Simulation summary

formula  symmetry  system  method  remark  result
monoclinic Al2 As4 Ga4 P1 Sb1  C2  -  LDA  -  directional harmonic mean hole mass ⟨1/mh*⟩⁻¹ 0.109 m₀
monoclinic O4 Si1 Sn1  P2₁  at 1.5 gigapascals  RPBE+D3  -  directional harmonic mean hole mass ⟨1/mh*⟩⁻¹ 4.416 m₀
CuPt-ordered InGaP₂  -  +3% biaxial strain parallel to (0001)  GLLB-SC  -  directional harmonic mean hole mass ⟨1/mh*⟩⁻¹ 0.403 m₀
monoclinic Mg3 N8 W2 Zn3  Pm  -  mBJ  doubtful  directional harmonic mean hole mass ⟨1/mh*⟩⁻¹ 1.528 m₀
h-WO₃  P6/mmm  ε = +1% along [112̄0], all other strain components zero  PBE  doubtful  directional harmonic mean hole mass ⟨1/mh*⟩⁻¹ 1.951 m₀
monoclinic Mo4 S3 Se2 Te3  Pm  +1% biaxial strain parallel to (001)  LDA  -  directional harmonic mean hole mass ⟨1/mh*⟩⁻¹ 1.111 m₀
orthorhombic Fe1 P2 S4  Pnma  at 3 gigapascals  PBEsol  doubtful: the gap is so narrow that the bands may be inverted  directional harmonic mean hole mass ⟨1/mh*⟩⁻¹ 2.718 m₀
triclinic Li4 O5 Te1  P1̄  -  PBEsol  -  directional harmonic mean hole mass ⟨1/mh*⟩⁻¹ 2.259 m₀
orthorhombic F2 Pb1  P2₁2₁2₁  [100]–[010] shear strain: +2.25%  PBEsol  doubtful  directional harmonic mean hole mass ⟨1/mh*⟩⁻¹ 2.915 m₀
trigonal Al3 As2 Sb1  P3m1  -  PBEsol  -  directional harmonic mean hole mass ⟨1/mh*⟩⁻¹ 0.223 m₀
monoclinic Cd1 Hg1 Te4 Zn2  Cm  +2% [010] uniaxial strain  PBE  doubtful: the gap is so narrow that the bands may be inverted  directional harmonic mean hole mass ⟨1/mh*⟩⁻¹ 0.090 m₀
monoclinic O6 Si2 Sn1  C2  keeping the GeSi₂O₆ lattice  rev-vdW-DF2  -  directional harmonic mean hole mass ⟨1/mh*⟩⁻¹ 2.617 m₀
ZrPtS4  P2/m  -  vdW-DF2  -  directional harmonic mean hole mass ⟨1/mh*⟩⁻¹ 0.638 m₀
Zr2N2ClBr  Pmm2  -  PBE+D3(BJ)  doubtful  directional harmonic mean hole mass ⟨1/mh*⟩⁻¹ 0.682 m₀
orthorhombic Cd1 I3 Tl1  Cmcm  -  WC  -  directional harmonic mean hole mass ⟨1/mh*⟩⁻¹ 0.712 m₀
Cd1 O2 Pb1  -  nanosheet, in-plane εxx = εyy = +1%  MS2  -  directional harmonic mean hole mass ⟨1/mh*⟩⁻¹ 0.547 m₀
rhombohedral In2 N5 Sc2 Y1  R3m  -  PBE  -  directional harmonic mean hole mass ⟨1/mh*⟩⁻¹ 0.429 m₀
BaCaTi2O6  P4/mmm  -1% uniaxial strain along [110]  PBEsol  doubtful  directional harmonic mean hole mass ⟨1/mh*⟩⁻¹ 1.187 m₀
Ti3GeO8  P3m1  +1% biaxial strain in the (11-20) plane  PBEsol  doubtful  directional harmonic mean hole mass ⟨1/mh*⟩⁻¹ 1.330 m₀
rhombohedral Br1 K1 O3  R3m  [0001]–[112̄0] shear strain: +3%  LDA  -  directional harmonic mean hole mass ⟨1/mh*⟩⁻¹ 0.769 m₀; ΔE vs. the undeformed cell 1.153 meV atom⁻¹; shear stress 0.826 GPa
tetragonal Na2 Nb1 O6 Sb1  P4/mmm  -  SCAN  -  directional harmonic mean hole mass ⟨1/mh*⟩⁻¹ 1.562 m₀
In2 Se1 Te1  -  nanosheet  r2SCAN  -  directional harmonic mean hole mass ⟨1/mh*⟩⁻¹ 0.248 m₀; average in-plane Young's modulus of the sheet 48.72 N/m
rock-salt CaSe  Fm-3m  +0.75% uniaxial strain along [110]  SCAN  -  directional harmonic mean hole mass ⟨1/mh*⟩⁻¹ 0.429 m₀; ΔE vs. the undeformed cell 0.437 meV atom⁻¹; uniaxial stress (tension positive) 0.706 GPa
monoclinic Mo2 S3 Te5 W2  Pm  -  optB88-vdW  doubtful: the gap is so narrow that the bands may be inverted  directional harmonic mean hole mass ⟨1/mh*⟩⁻¹ 0.851 m₀